Calculated properties

diamond cubic Si (space group Fd-3m), S on Si's site next to interstitial Cl, charge 0, spin 1/2, about Cs symmetry, nucleus: S with 2 Si at 2.18 Å, part of the defect, 3.28 Å from the atom with the most spin
functional: HSE
remark: the isotropic part lacks core polarization
smallest-magnitude principal component of A(³³S): 20.6 MHz
intermediate-magnitude principal value of the ³³S hyperfine tensor: 20.6 MHz
³³S HFC tensor principal component (largest in magnitude): 23.4 MHz